FeSnNi₆ (P4/mmm) by PBEsol+DMFT → maximum long-time d-shell magnetic moment in the paramagnetic phase 2.596 Bohr magnetons, largest instantaneous d-electron local moment 2.797 Bohr magnetons
Mn2SiGe (P21) by PBEsol+DMFT → maximum long-time d-shell magnetic moment in the paramagnetic phase 1.165 Bohr magnetons, largest instantaneous d-electron local moment 2.231 Bohr magnetons, quasiparticle mass enhancement 2.467
1T-NbSe₂ by PBEsol+DMFT → maximum long-time d-shell magnetic moment in the paramagnetic phase 0.157 Bohr magnetons, largest instantaneous d-electron local moment 1.706 Bohr magnetons, quasiparticle mass enhancement 1.124
ScRuZn5 (P4/mmm), on the lattice of ScRuAl5 by PBEsol+DMFT → maximum long-time d-shell magnetic moment in the paramagnetic phase 0.116 Bohr magnetons, largest instantaneous d-electron local moment 1.295 Bohr magnetons, quasiparticle mass enhancement 1.069
Mn₃NbIn₈ (P3m1), at 10 GPa by PBEsol+DMFT → maximum long-time d-shell magnetic moment in the paramagnetic phase 3.683 Bohr magnetons, largest instantaneous d-electron local moment 3.787 Bohr magnetons
Fe₄Pt₃Ag₂ (C2/m) by PBEsol+DMFT → maximum long-time d-shell magnetic moment in the paramagnetic phase 2.693 Bohr magnetons, largest instantaneous d-electron local moment 2.859 Bohr magnetons
CoSnH₆ (R3̄) by PBEsol+DMFT → maximum long-time d-shell magnetic moment in the paramagnetic phase 0.063 Bohr magnetons, largest instantaneous d-electron local moment 1.202 Bohr magnetons, quasiparticle mass enhancement 1.144
La₂CrRu₃P₄ (P4̄m2) by PBEsol+DMFT → maximum long-time d-shell magnetic moment in the paramagnetic phase 2.977 Bohr magnetons, largest instantaneous d-electron local moment 3.365 Bohr magnetons
La₃Rh₂InGa₂ (Amm2) by PBEsol+DMFT → maximum long-time d-shell magnetic moment in the paramagnetic phase 0.041 Bohr magnetons, largest instantaneous d-electron local moment 1.183 Bohr magnetons, quasiparticle mass enhancement 1.027
TiRhCoGe (R3m), +1.6% biaxial strain in the (0001) plane, other dimensions held by PBEsol+DMFT → maximum long-time d-shell magnetic moment in the paramagnetic phase 1.083 Bohr magnetons, largest instantaneous d-electron local moment 1.601 Bohr magnetons
Mo₃Ru₃AgAl (Pmm2) by PBEsol+DMFT → maximum long-time d-shell magnetic moment in the paramagnetic phase 0.221 Bohr magnetons, largest instantaneous d-electron local moment 1.788 Bohr magnetons, quasiparticle mass enhancement 1.206
CsCl-type FeAl, +1.6% biaxial strain in the (111) plane by PBEsol+DMFT → maximum long-time d-shell magnetic moment in the paramagnetic phase 0.621 Bohr magnetons, largest instantaneous d-electron local moment 1.750 Bohr magnetons, quasiparticle mass enhancement 1.760
CrGaAl2 (I4/mmm) by PBEsol+DMFT → maximum long-time d-shell magnetic moment in the paramagnetic phase 1.468 Bohr magnetons, largest instantaneous d-electron local moment 2.346 Bohr magnetons
C16H24F4CuN2 (C2) by PBEsol+DMFT → maximum long-time d-shell magnetic moment in the paramagnetic phase 0.934 Bohr magnetons, largest instantaneous d-electron local moment 0.977 Bohr magnetons
MoWCoAl₆ (P2) by PBEsol+DMFT → maximum long-time d-shell magnetic moment in the paramagnetic phase 0.182 Bohr magnetons, largest instantaneous d-electron local moment 1.747 Bohr magnetons, quasiparticle mass enhancement 1.158
Mn₄ZnGaN₂ (P6̄m2) by PBEsol+DMFT → maximum long-time d-shell magnetic moment in the paramagnetic phase 2.770 Bohr magnetons, largest instantaneous d-electron local moment 3.176 Bohr magnetons
TiOF₂ (Cmmm), on the lattice of NbOF2 by PBEsol+DMFT → maximum long-time d-shell magnetic moment in the paramagnetic phase 0.029 Bohr magnetons, largest instantaneous d-electron local moment 1.077 Bohr magnetons
Cu₄O₃ (I4₁/amd), +1.5% uniaxial strain along [100] by PBEsol+DMFT → maximum long-time d-shell magnetic moment in the paramagnetic phase 0.845 Bohr magnetons, largest instantaneous d-electron local moment 0.947 Bohr magnetons
NbW (Cmmm) by PBEsol+DMFT → maximum long-time d-shell magnetic moment in the paramagnetic phase 0.074 Bohr magnetons, largest instantaneous d-electron local moment 1.711 Bohr magnetons, quasiparticle mass enhancement 1.047
Ti₂TaFe (P4/mmm) by PBEsol+DMFT → maximum long-time d-shell magnetic moment in the paramagnetic phase 0.196 Bohr magnetons, largest instantaneous d-electron local moment 1.690 Bohr magnetons, quasiparticle mass enhancement 1.173
SrFeN₂ (Cmce), +1.5% biaxial strain in the (100) plane by PBEsol+DMFT → maximum long-time d-shell magnetic moment in the paramagnetic phase 0.632 Bohr magnetons, largest instantaneous d-electron local moment 1.970 Bohr magnetons, quasiparticle mass enhancement 1.625
TaCoAl (P6̄2m) by PBEsol+DMFT → maximum long-time d-shell magnetic moment in the paramagnetic phase 0.233 Bohr magnetons, largest instantaneous d-electron local moment 1.457 Bohr magnetons, quasiparticle mass enhancement 1.268
RhNi₄ (I4/mmm), +1% biaxial strain in the (001) plane by PBEsol+DMFT → maximum long-time d-shell magnetic moment in the paramagnetic phase 0.339 Bohr magnetons, largest instantaneous d-electron local moment 1.266 Bohr magnetons, quasiparticle mass enhancement 2.063
TaPt₂Pd (Pmmn) by PBEsol+DMFT → maximum long-time d-shell magnetic moment in the paramagnetic phase 0.005 Bohr magnetons, largest instantaneous d-electron local moment 0.787 Bohr magnetons, quasiparticle mass enhancement 1.012